Simulation summary

Compound & Symmetry & Theory & ρ_calc [g/cm3] & Crystal binding energy relative to isolated atoms [eV per atom] & DOS at E_F [per eV per atom] \\
\hline
Nb3As4 & P6_3/mmc & r²SCAN+rVV10 & 7.43 & 5.26 & 0.361 \\